DFT results

RPBE on r²SCAN geometries run on gallium antimonide (F4̄3m, #216), gallium recoil atom, PKA bonded to 4 Sb, 144-atom supercell, T = 0 K, recoil about 3° off [111] and 3° from the direction to a bonded neighbor, impact parameter 0.1 Å with the Sb atom 2.6 Å ahead, single trajectory at a PKA energy of 14.3 eV (remark: not checked against measurements) finished: stored defect energy after relaxation = 3.14 eV
r²SCAN molecular dynamics run on boron nitride (F4̄3m, #216), boron recoil atom, [0.27 -0.77 1] knock-on in a 184-atom cell at 0 K, 4-fold coordinated by N, launched 48° from the vector to a bonded neighbour, initial line of flight passing 0.6 Å from the B atom 2.5 Å ahead (remark: not checked against measurements) finished: stored energy E_stored of the relaxed displacement damage from a primary knock-on atom of 117 eV = 15.50 eV, stored energy E_stored of the relaxed displacement damage from a primary knock-on atom of 128 eV = 15.50 eV
HSE06 on r²SCAN geometries run on indium phosphide (F4̄3m, #216), phosphorus recoil atom, PKA bonded to 4 In, 144-atom supercell, T = 0 K, recoil about 3° off [111] and 68° from the direction to a bonded neighbor, impact parameter 2.2 Å with the In atom 4.4 Å ahead, single trajectory at a PKA energy of 9.09 eV (remark: not checked against measurements) finished: stored defect energy after relaxation = 5.46 eV
r²SCAN molecular dynamics run on hafnia, hafnium recoil atom, baddeleyite-type monoclinic phase, a < b < c, β = 99°, 7 O neighbours, 192 atoms at 0 K, PKA launched ≈3° from a reversed bond vector (pointing away from that bonded atom), at 16° to the closest bond vector and 68° to the c axis, impact parameter 0.6 Å to the O atom 2.1 Å along the path (remark: not checked against measurements) finished: stored energy E_stored of the relaxed displacement damage from a primary knock-on atom of 61.6 eV = 9.35 eV
r²SCAN molecular dynamics run on gallium nitride (P6₃mc, #186), nitrogen recoil atom, wurtzite, PKA bonded to 4 Ga, 192-atom supercell at 0 K, recoil direction [0.11 0.08 -0.19 -1], 10° from the direction to a bonded neighbor, impact parameter 0.3 Å with the Ga atom 1.9 Å ahead (remark: not checked against measurements) finished: stored energy E_stored of the relaxed displacement damage from a primary knock-on atom of 32.6 eV = 8.18 eV, stored energy E_stored of the relaxed displacement damage from a primary knock-on atom of 35.7 eV = 8.15 eV